Computed values

* fragmentation of gas-phase IrH(PF3)4⁺ to PF3⁺ and neutral IrH(PF3)3: ωB97M-V//ωB97X-D3(BJ) (remark: not checked against measurements) ΔE of dissociation at 0 K 5.00 eV
* gas-phase dissociation MoO2MeCl⁻ → MoO2Cl + CH3⁻: ωB97M-V//ωB97X-D3(BJ) (remark: not checked against measurements) ΔE of dissociation at 0 K 5.15 eV
* the gas-phase dissociation GeCpMe3⁺ → GeMe3 + Cp⁺: ωB97M-V//ωB97X-D3(BJ) (remark: not checked against measurements) ΔE of dissociation at 0 K 3.46 eV
* gas-phase dissociation Ga(SiMe3)Cl2⁺ → GaCl2 + SiMe3⁺: ωB97M-V//ωB97X-D3(BJ) (remark: not checked against measurements) ΔE of dissociation at 0 K 0.43 eV
* gas-phase dissociation ZrMeF⁻ → ZrMe⁻ + F: ωB97M-V//ωB97X-D3(BJ) (remark: not checked against measurements) ΔE of dissociation at 0 K 6.92 eV
* reaction TiCl4(OH2)⁺(g) → TiCl3(OH2)(g) + Cl⁺(g): ωB97M-V//ωB97X-D3(BJ) (remark: not checked against measurements) ΔE of dissociation at 0 K 5.92 eV
* gas-phase unimolecular decomposition of the Ge(NH2)3 cation to the Ge(NH2)2 cation and neutral NH2: ωB97M-V//ωB97X-D3(BJ) (remark: not checked against measurements) ΔE of dissociation at 0 K 4.05 eV
* the gas-phase dissociation Ag(C2H4)⁺ → Ag⁺ + C2H4: ωB97M-V//ωB97X-D3(BJ) (remark: not checked against measurements) ΔE of dissociation at 0 K 1.49 eV
* the gas-phase dissociation AuMe(N2)⁺ → AuMe⁺ + N2: ωB97M-V//ωB97X-D3(BJ) (remark: not checked against measurements) ΔE of dissociation at 0 K 0.78 eV
* the gas-phase dissociation BCl(OiPr)⁺ → B(OiPr) + Cl⁺: ωB97M-V//ωB97X-D3(BJ) (remark: not checked against measurements) ΔE of dissociation at 0 K 9.89 eV
* reaction RhBr(CO)⁺(g) → Rh(CO)(g) + Br⁺(g): ωB97M-V//ωB97X-D3(BJ) (remark: not checked against measurements) ΔE of dissociation at 0 K 5.47 eV
* gas-phase elimination of an atomic sulfur anion from MoO2S⁻ to leave MoO2: ωB97M-V//ωB97X-D3(BJ) (remark: not checked against measurements; unsure, as CCSD(T) disagrees) ΔE of dissociation at 0 K 5.42 eV
* reaction AsCl2Br⁺(g) → AsClBr(g) + Cl⁺(g): ωB97M-V//ωB97X-D3(BJ) (remark: not checked against measurements) ΔE of dissociation at 0 K 5.97 eV
* gas-phase dissociation SiCl(NHMe)⁺ → Si(NHMe)⁺ + Cl: ωB97M-V//ωB97X-D3(BJ) (remark: not checked against measurements) ΔE of dissociation at 0 K 2.25 eV
* gas-phase dissociation SiH3F⁺ (in loosely held pieces) → SiH3⁺ + F: ωB97M-V//ωB97X-D3(BJ) (remark: not checked against measurements) ΔE of dissociation at 0 K 3.34 eV
* gas-phase unimolecular decomposition of the MoF5(NCO) cation to the MoF5 cation and neutral NCO: ωB97M-V//ωB97X-D3(BJ) (remark: not checked against measurements) ΔE of dissociation at 0 K 1.29 eV
* the gas-phase dissociation MoCpH⁻ → MoH + Cp⁻: ωB97M-V//ωB97X-D3(BJ) (remark: not checked against measurements) ΔE of dissociation at 0 K 2.19 eV
* gas-phase dissociation HfEt(NMe2)3⁺ (rearranged) → Hf(NMe2)3 + C2H5⁺: ωB97M-V//ωB97X-D3(BJ) (remark: not checked against measurements) ΔE of dissociation at 0 K 4.13 eV
* gas-phase dissociation SnMe3(OSiMe3)⁺ → SnMe2(OSiMe3) + CH3⁺: ωB97M-V//ωB97X-D3(BJ) (remark: not checked against measurements) ΔE of dissociation at 0 K 4.08 eV
* gas-phase dissociation Ta(NMe2)⁺ → Ta⁺ + NMe2: ωB97M-V//ωB97X-D3(BJ) (remark: not checked against measurements; a ground state's spin is unsure; an atom's spin-orbit lowering may be too small) ΔE of dissociation at 0 K 4.46 eV
* gas-phase dissociation AlMe(vinyl)⁺ → Al(vinyl) + CH3⁺: ωB97M-V//ωB97X-D3(BJ) (remark: not checked against measurements) ΔE of dissociation at 0 K 5.43 eV
* gas-phase dissociation AlH2(iBu)⁻ → AlH(iBu) + H⁻: ωB97M-V//ωB97X-D3(BJ) (remark: not checked against measurements) ΔE of dissociation at 0 K 3.02 eV
* the gas-phase dissociation Co(SiCl3)⁺ (rearranged) → Co + SiCl3⁺: ωB97M-V//ωB97X-D3(BJ) (remark: not checked against measurements; a ground state's spin is unsure) ΔE of dissociation at 0 K 2.61 eV
* gas-phase dissociation c-C4H2F6⁻ (much stretched) → C4HF6⁻ (SMILES FC1(F)[CH]C(F)(F)C1(F)F) + H, parent molecule: 1,1,2,2,3,3-hexafluorocyclobutane: ωB97M-V//ωB97X-D3(BJ) (remark: not checked against measurements; the ion is at best metastable) ΔE of dissociation at 0 K 0.99 eV